DFT results

Within r2SCAN+rVV10, the reaction [C6H5O3P]H* + Hf(NMe2)4 → [C6H5O3P]Hf(NMe2)3* + HNMe2 (Hf(NMe2)4 = tetrakis(dimethylamido)hafnium) at a full inhibitor layer of phenylphosphonic acid (bound by PhPO3H2 + OH* → PC6H5O3* + H* + H2O; 3.3 per nm²) on amorphous HfO₂ surface bearing 6.7 OH groups per nm² (1.19 nm² cell) (remark: not checked against measurements; one patch of a glass that a learned potential made; the top may be a constrained point on the way into the layer) is found to have an ETS − E(separated reactants) of 0.09 eV. The reaction Ru(acac)3 → Ru(acac)2* + acac* (Ru(acac)3 = tris(acetylacetonato)ruthenium) at a full inhibitor layer of bis(dimethylamino)dimethylsilane (bound by SiMe2(NMe2)2 → SiC6H17N2* + ½ H2; 1.9 per nm²), less one molecule per cell, on clean Ru(0001) (1.57 nm² cell) was studied in rev-vdW-DF2//r2SCAN+rVV10 (remark: not checked against measurements; the top may be a constrained point on the way into the layer), where its ETS − E(separated reactants) equals 0.43 eV and its ΔETS = ETS(with inhibitor) − ETS(without inhibitor), best site on each surface equals 3.56 eV. The reaction MoO2(acac)2 → MoO(acac)2* + O* (MoO2(acac)2 = bis(acetylacetonato)dioxomolybdenum) at a full inhibitor layer of aniline (bound by aniline → C6H6N* + ½ H2; 2.7 per nm²) on clean W(110) (1.48 nm² cell) was studied in optB88-vdW//r2SCAN+rVV10 (remark: not checked against measurements; a higher saddle may lie on the way; from a constrained structure, not a true saddle), where its ETS − E(separated reactants) equals -2.13 eV, its surface reaction barrier starting from the adsorbed state equals 0.53 eV and its ΔETS = ETS(with inhibitor) − ETS(without inhibitor), best site on each surface equals 3.32 eV. Within rev-vdW-DF2//r2SCAN+rVV10, the reaction Ru(CO)3(dmbd·H)* + H2 → RuH(CO)3(dmbd·H)* + H* (with that H on an atom that held the fragment) on TiN(111), with a full layer of O in the places of the next N, and H on one O in three, carrying the product of O-H* + Ru(dmbd)(CO)3 → O-Ru(CO)3(dmbd·H)* (0.93 nm² cell) (remark: not checked against measurements) is found to have an ETS − E(separated reactants) of 0.01 eV and a ΔE_rxn (separated reactants → adsorbed products) of -0.36 eV.